Simulation summary

1. Cu2CoSnS4 (Fmm2), +3% uniaxial strain along [010]: DFT (PBEsol) maximum distance from Co to its first-shell neighbors 2.214 angstrom, mean transverse normal strain -1.042 %
2. Li2TaNbO6 (R3), at 6 GPa: DFT (PBEsol) static relative permittivity 36.6